Computed values

Crystal  System  Method  Remark  Result
polar o-phase (Pca21) Hf0.5Zr0.5O2 (101) film with 8 layers of metal ions and vacuum on both sides  polarization along the c axis, alternating Hf/Zr layers, coverage of 3 H2O per 37 Å² on each surface  LDA on r2SCAN+rVV10 geometries  not checked against measurements; includes the effect of the field from its faces' net charge; it may have no barrier to the lower form; only metastable  surface excess energy per unit area relative to the parent crystal and gaseous H2O at 0 K, averaged over both sides -0.332 J/m²; E − E_ref (ref.: bulk monoclinic P21/c with isolated H2O at 0 K) -52.2 meV per cation
a free-standing (0001) film of 4 cation layers cut from hexagonal (P-3m1) La2O3  indexed on a 3.9 × 3.9 × 6.1 Å cell, 2×2 cell, with 1 × (O replaced by 2 Cl) on each face per 53 Å² cell  PBEsol on r2SCAN+rVV10 geometries  not checked against measurements; the film left that phase as it relaxed, and what it became depends on the search  slab excess energy over the bulk crystal and isolated HCl and H2O at 0 K, divided by the combined area of both faces 0.032 J/m²; energy relative to the bulk hexagonal (P-3m1) phase and free HCl and H2O at 0 K 13.4 meV per cation; reaction energy relative to the bare film per O replaced by 2 Cl, consuming HCl and releasing H2O (negative if favorable) -2.541 eV; vacuum-level difference ΔE_vac between the two sides (absolute value) 0.00 eV
slab model of the cubic ZrO2 (111) surface (Fm-3m, free-standing, 5 cation layers)  with 2 NH in place of 2 O per face in a 45 Å² surface unit cell  r2SCAN on r2SCAN+rVV10 geometries  not checked against measurements; the film left that phase as it relaxed, and what it became depends on the search  slab excess energy over the bulk crystal and isolated NH3 and H2O at 0 K, divided by the combined area of both faces 1.647 J/m²; energy measured from bulk monoclinic (P21/c) and reservoirs of free NH3 and H2O at 0 K 627.2 meV per cation
isolated ZnO(0001) slab of 6 cation planes built from the P6_3mc wurtzite phase  2×2 surface unit cell (36 Å²) with 3 each of NH2⁻ and H⁺ adsorbed on the positive and negative sides, respectively  r2SCAN on r2SCAN+rVV10 geometries  not checked against measurements; the relaxation didn't fully converge; unsure, as the film's gap is nearly or fully closed in r2SCAN+rVV10; includes the effect of the field from its faces' net charge  surface excess energy per unit area relative to the parent crystal and gaseous NH3 at 0 K, averaged over both sides 1.068 J/m²; formation energy from bulk wurtzite (P63mc) and free NH3 molecules at 0 K 200.8 meV per cation